Computed values

At the HSE06 level, AuHf4C2P in P-6m2 (remark: doubtful: it includes the strain energy of another functional's geometry) shows an E_form of -0.99 eV/atom.
At the rVV10 level, a sheet of BiIn2SbTe6 in Pm (1 layer) shows an E_form of -0.11 eV/atom.
According to PET-MAD-S 1.6 (machine-learned potential), Sr2Ag2In in C2/c has an E_form of -0.40 eV/atom.
At the r²SCAN level, SrZnBiH in P3m1 shows an E_form of -0.62 eV/atom.
At the LDA level, HfSbS4 in C2/m (remark: doubtful: it includes the strain energy of another functional's geometry) shows an E_form of -0.95 eV/atom.
At the PBEsol level, Au3Ag in I4/mmm shows an E_form of -0.04 eV/atom.
According to SCAN+rVV10, AuLa in Pnma (remark: doubtful: it includes the strain energy of another functional's geometry) has an E_form of -1.05 eV/atom.
At the r2SCAN+SOC level, Hf3Ti4N7 in R3m (remark: doubtful: it includes the strain energy of another functional's geometry) shows an E_form of -1.89 eV/atom.
According to PBEsol, Hf6Ti6AlIn3 in Fmm2 has an E_form of -0.15 eV/atom.
According to HSE06, OsZrAs in P-62m (remark: doubtful: it includes the strain energy of another functional's geometry) has an E_form of -0.82 eV/atom.
At the optB88-vdW level, BiAu3Mg2 in P4/mmm (remark: doubtful: it includes the strain energy of another functional's geometry) shows an E_form of -0.38 eV/atom.
At the LDA level, Zr2S3 in C2/m (remark: doubtful: it includes the strain energy of another functional's geometry) shows an E_form of -1.90 eV/atom.